Simulation summary

crystal & space group & system & theory & remark & enthalpy relative to the P42/nmc structure [meV/atom] \\
\hline
ZrO2 & Pca21 & at 7.5 GPa & LDA (VWN) & doubtful: it includes the strain energy of another functional's geometry & 5.200 \\
TiS$_2$ (titanium disulfide) & P6$_3$/mmc, #194 & pressurized to 4 GPa & MACE-MPA-0 (machine-learned potential) & doubtful & -109.8 \\
HfO2 & Pca21 & at 8 GPa & optB88-vdW & doubtful: it includes the strain energy of another functional's geometry & -25.22 \\